DFT results

Task: estimate the GGA-PBEsol result for RaIrPtO6 (P-31c).
Answer: atomic volume 16 A^3/atom

Q: What does GGA-PBEsol give for Na2Hg2CaBi2 (R-3m) (-1% biaxial strain in the (0001) plane)?
A: The atomic volume is 29 A^3/atom.

Task: estimate the HSE result for HfSn2WSe8 (P3m1).
Answer: calculated energy band gap 0.0 eV

Task: estimate the EAM (force field) result for W3Mo4 (Fmm2) (+0.8% axial strain in the [001] direction).
Answer: ΔE vs. the undeformed cell 1.110 meV/atom and axial stress under uniaxial loading (tensile positive) 2.823 GPa

Task: estimate the DFT-LDA result for RuCoPbO6 (P312) (remark: doubtful: it includes the strain energy of another functional's geometry).
Answer: formation energy -1.4 eV atom⁻¹

Q: What does optB88-vdW give for Sb2Se2Te (R-3m) (under 1 GPa)?
A: The calculated energy band gap is 0.1 eV.

Q: What does DFT-LDA give for BaLi4Bi2 (R-3m) (remark: doubtful: it includes the strain energy of another functional's geometry)?
A: The formation energy is -0.8 eV atom⁻¹.

Q: What does GGA-PBEsol give for Ti7InN2 (Fm-3m)?
A: The atomic volume is 14 A^3/atom.